Simulation summary

Q: What does r²SCAN molecular dynamics give for the Al primary knock-on atom (PKA) in aluminum trifluoride (α-AlF3, 6-fold F-coordinated knock-on atom, 176-atom supercell, 0 K, kick direction about 3° from [10-10], 40° from the nearest bond, impact parameter 1.1 Å to the F atom 1.4 Å ahead, a single 81 eV recoil event)?
A: The number of surviving interstitials, off-site atoms and antisites is 8, the number of atoms relocated to another lattice site of their own species is 3 and the final distance of the primary recoil atom from its original lattice site is 4.4 Å.